First-principles data

MgAu₂Al (P4/mmm, #123) by PBEsol → volume 16.5 Å³/atom
H₃SBr (R3m, #160), ε_[11̄00] = -1.5%, uniaxial by rVV10 → volume 15.2 Å³/atom